DFT (r2SCAN) predicts that a Zn atom (bonded to 4 O; 3.62 Å from the defect) at interstitial H (charge -1; as H on metal; nearest metals In at 1.8 Å, In at 1.9 Å, Ga at 3.1 Å, Ga at 3.2 Å and Zn at 3.4 Å) in InGaZnO₄ with an amorphous structure (remark: such values missed their lab check; a learned potential made the glass; usually not the lowest form at this charge; includes a lasting rearrangement of the glass) has a ⁶⁷Zn quadrupole coupling constant (C_Q) of 20.3 MHz and an electric-field-gradient (EFG) asymmetry η of 0.74.